Computed values

r²SCAN predicts that N on P's site next to a vacancy of P in zinc-blende InP (F-43m) (charge +3) (remark: such values missed their lab check, which had only other elements; one k-point can split like atoms by about 0.3 eV) has an initial-state In 3d BE shift vs. pristine bulk (one atom, 1.7 Å from defect center) of 1.50 eV, a mean initial-state In 3d binding energy shift of 2 atoms at 3.1 Å from the defect centre, relative to the pristine crystal of 0.93 eV, a mean initial-state P 2p binding energy shift of 3 atoms at 3.5 Å from the defect centre, relative to the pristine crystal of 0.86 eV, a mean initial-state In 3d binding energy shift of 2 atoms at 3.8 Å from the defect centre, relative to the pristine crystal of 1.27 eV, an initial-state In 3d BE shift vs. pristine bulk (one atom, 4.2 Å from defect center) of 0.76 eV and a mean initial-state P 2p binding energy shift of 2 atoms at 4.6 Å from the defect centre, relative to the pristine crystal of 0.56 eV.